Computed values

* single Cu-for-Co substitution in the surface plane of CoSi2(110) with mixed Co/Si termination: RPBE on rescaled rev-vdW-DF2 geometries (remark: the same calculation in rev-vdW-DF2 missed its lab check on pure metals) substitution energy (Cu taken from solid Cu, Co returned to ferromagnetic solid Co) 0.65 eV, segregation energy (from the like site 3.8 Å deep, negative if this site is favored) -0.76 eV
* InGaZnO4 in a low-density amorphous state at 4.75 g/cm³, O atom (bonded to 2 In and 1 Ga; 3.99 Å from the defect) at an O vacancy holding two H (charge +2; as one H on metal and a hydroxyl; the missing O was bonded to 1 Ga and 2 Zn; nearest metals Ga at 1.8 Å, Zn at 2.5 Å, Zn at 2.8 Å, In at 3.1 Å and Ga at 3.7 Å): r²SCAN (remark: not checked against measurements; a learned potential made the glass; without the cell's charged background, about 0.2 eV higher per unit of positive charge; with the core hole its sign may differ) initial-state O 1s binding-energy shift (relative to its element's mean in the defect-free film) -0.08 eV, initial-state O 1s binding-energy shift (relative to the same atom without the defect) 0.09 eV